We ran DFT (PBEsol) on Ta₂CuO₆ (Imm2) and found that its volume is 12.0 Å³/atom.
When a (010)-oriented Ge₆SiC surface (Cm) (9.4 Å thick) is calculated with optB88-vdW, the electron affinity is 4.26 eV.
We ran DFT (LDA) on a (100)-oriented CoTiGe₂ surface (P4/nmm) (5.5 Å thick) and found that its density of states within about 0.2 eV of the Fermi level is 0.815 states/eV per atom.
We ran DFT (LDA) on a neutral Cd vacancy (site 2 of 2) in Mg3Cd3Zn2Se8 (P-4) (32-atom cell) (remark: doubtful: the moment doesn't fit the electron count, so bands are partly filled on this k-mesh) and found that its net spin moment of the cell is 1.179 μB and its largest spin moment on one atom is 0.283 μB.
When Zn substituting for Ta in M-type LuTaO4 (C2/c) (1 in 4) is calculated with MACE-MPA-0 (machine-learned potential), the substitution energy is 11.15 eV.
We ran DFT (PBEsol) on a (112̄0)-oriented HfSrP₂ surface (R3m) (5.7 Å thick) and found that its surface energy is 1.24 J/m2.
When Ta₂SnTe₆ (P1̄) is calculated with r2SCAN+D3(BJ), the volume is 29.1 Å³/atom.
We ran DFT (LDA) on Pd₅PtLa₈ (I4̄) and found that its density of states within about 0.4 eV of the Fermi level is 1.025 states/eV per atom.
We ran r2SCAN+rVV10 on a tellurium-on-bromine substitution in VCs₂Br₆ (Fm3̄m) (substituted fraction x = 1/24) (remark: doubtful: the cells may differ in a second way, such as a distortion that only some of them made, so their differences needn't come from the stated change) and found that its density of states within about 0.4 eV of the Fermi level is 0.280 states/eV per atom, its spin polarisation near the Fermi level is 80.86 % and its largest spin moment on one atom is 1.533 μB.
We ran DFT (LDA) on AgSrBaSbO₆ (I4̄) and found that its volume is 13.4 Å³/atom.
We ran hybrid DFT (HSE06) on Y substituting for La (site 1 of 2) in La6Sb5Se (C2/m) (1 in 18) and found that its substitution energy is 0.39 eV.
We ran vdW-DF2 on a (001)-oriented film of ZrLu₂O₅ (thickness: approx. 11 Å, indexing: ordered cell) and found that its electron affinity is 1.66 eV.